Simulation summary

crystal & symmetry & case & method & volume [Å³/atom] \\
\hline
InAl$_{3}$N$_{2}$As$_{2}$ & P3m1, trigonal & +1% (11$\bar{2}$0) biaxial strain & vdW-DF2 & 19.3 \\